Computed values

Rh(PF3) on the (111) surface of rhodium precovered with 6.0 phosphorus atoms per nm², 1.01 nm² cell by optB88-vdW//rev-vdW-DF2 (remark: the same calculation in rev-vdW-DF2 missed its lab check on clean surfaces) -> formation energy (against Rh(s), HF(g), PH3(g) and H2(g)) -2.86 eV